Computed values

1. Mg3Sn in P6_3/mmc, neutral Sn antisite on the Mg site, 24-atom cell, Sn-rich growth conditions: PET-OMAD-S (machine-learned potential) E_form -0.13 eV
2. Ge2Si5 in Cm, neutral Ge antisite on the Si site (site 2 of 10), 42-atom cell, Si-rich growth conditions: LDA (remark: doubtful: it includes the strain energy of another functional's geometry) E_form -0.04 eV
3. WMo3N4 in P-3m1, neutral N interstitial, 32-atom supercell, referenced to the pure elements: PET-OMAD-S (machine-learned potential) E_form 2.48 eV
4. HfTiSi2 in Pmc2_1, neutral Hf vacancy (site 1 of 2), 32-atom supercell, referenced to the pure elements: LDA E_form 3.86 eV
5. Ge3Si4 in P1, neutral Ge-on-Si antisite (site 4 of 8), 28-atom cell, Si-rich: PBE E_form -0.04 eV
6. MgZn5O6 in P3m1, neutral O vacancy (site 3 of 6), 36-atom supercell, referenced to the pure elements: revPBE (remark: doubtful: it includes the strain energy of another functional's geometry) E_form 4.96 eV
7. IrCu2 in P-3m1, neutral H in an interstitial position, -1.5% equibiaxial strain in (0001) ∥ cubic {111}, supercell size: 27 atoms, μ at the Cu-rich limit: PBE E_form 0.41 eV
8. In5P4As in Cm, neutral In vacancy (site 4 of 5), 30-atom supercell, referenced to the pure elements: SCAN (remark: doubtful: it includes the strain energy of another functional's geometry) E_form 4.79 eV
9. CsSb2Se4 in P-1, neutral Se-on-Sb antisite (3-fold site), 28-atom cell, from the pure elements: PBE (remark: doubtful: it includes the strain energy of another functional's geometry) E_form 1.40 eV
10. β-Li3N, neutral H in an interstitial position, 24-atom cell, Li-rich growth conditions: PBE (remark: doubtful: it includes the strain energy of another functional's geometry) E_form 1.30 eV
11. Mo6GaSb in Pm-3, neutral Sb vacancy, 32-atom cell, from the pure elements: PW91 (remark: doubtful: it includes the strain energy of another functional's geometry) E_form 1.70 eV
12. ZrNCl in R-3m, neutral N vacancy, 24-atom cell, from the pure elements: PBE+D3(BJ) E_form 3.25 eV
13. α-GeTe in R3m, neutral Te antisite on the Ge site, 32-atom cell, Ge-rich growth conditions: PBEsol E_form 1.15 eV
14. SiGe in C2/m, neutral Si-on-Ge antisite, under -1% of biaxial strain in the (11-20) plane ({110} on the underlying cubic axes), 36-atom cell, Si-rich: LDA (remark: doubtful) E_form 0.02 eV
15. epsilon-Hf3N2, neutral Hf vacancy (6-fold site), 35-atom cell, N-rich growth conditions: PET-OMat-S (machine-learned potential) E_form 0.81 eV
16. Sr3CaHF7 in Amm2, neutral Ca interstitial, 24-atom supercell, referenced to the pure elements: SevenNet-l3i5 (machine-learned potential) E_form 3.13 eV
17. InGaN2 in R3m, neutral N vacancy (next to 1 Ga and 3 In), 28-atom cell, from the pure elements: LDA (remark: doubtful: it includes the strain energy of another functional's geometry) E_form 1.87 eV
18. Al6P5As in Pmm2, neutral P vacancy (site 2 of 3), 24-atom supercell, referenced to the pure elements: PET-OMat-S (machine-learned potential) E_form 3.88 eV
19. TaReS2Te2 in Imm2, neutral S vacancy (next to 2 Re and 1 Ta), 24-atom cell, from the pure elements: PET-OMAD-S (machine-learned potential) E_form 3.30 eV
20. InGaTe2 in P-6m2, neutral In vacancy, 32-atom supercell, referenced to the pure elements: PBE+D3(BJ) E_form 1.85 eV
21. Si3Ge2Sn in Imm2, neutral Si vacancy (site 3 of 3), 30-atom supercell, referenced to the pure elements: PET-OMAD-S (machine-learned potential) E_form 0.96 eV
22. MgAl2TiO6 in P-3m1, neutral O vacancy (next to 1 Al), 40-atom cell, from the pure elements: PBEsol E_form 5.38 eV
23. MgGaAlO4 in Imma, neutral H interstitial, 28-atom cell, from the pure elements: r²SCAN (remark: doubtful: it includes the strain energy of another functional's geometry) E_form 3.90 eV
24. Si2CGe in P3m1, neutral C vacancy (site 1 of 2), 32-atom supercell, referenced to the pure elements: MS2 (remark: doubtful: it includes the strain energy of another functional's geometry) E_form 1.33 eV
25. W2MoN3 in P-6m2, neutral Mo vacancy, under +2% of biaxial strain in the (0001) plane, 24-atom cell, from the pure elements: PBE (remark: doubtful: it includes the strain energy of another functional's geometry) E_form -1.48 eV
26. HfPtSi in Pnma, neutral Si-on-Pt antisite, 24-atom cell, from the pure elements: PW91 (remark: doubtful: it includes the strain energy of another functional's geometry) E_form 2.49 eV
27. Al2InGa3Sb6 in Cm, neutral In antisite on the Sb site (site 3 of 4), 36-atom supercell, referenced to the pure elements: PBEsol+D3 (remark: doubtful: it includes the strain energy of another functional's geometry) E_form 1.54 eV
28. InGa3N4 in P6_3mc, neutral Ga antisite on the In site, 48-atom supercell, referenced to the pure elements: PBEsol E_form -1.19 eV
29. Ga2AlPAs2 in Imm2, neutral Ga antisite on the Al site, 30-atom supercell, referenced to the pure elements: PBE E_form 0.34 eV
30. Mg2Zn5O7 in R3m, neutral Zn vacancy (site 1 of 5), 42-atom supercell, referenced to the pure elements: PET-OMat-S (machine-learned potential) E_form 5.26 eV
31. CeAl2 in Fd-3m, neutral Al vacancy, 24-atom cell, Al-rich: PBEsol E_form 2.09 eV
32. ScIn3AlN5 in R3m, neutral N vacancy (site 2 of 5), 30-atom cell, from the pure elements: r²SCAN E_form 2.01 eV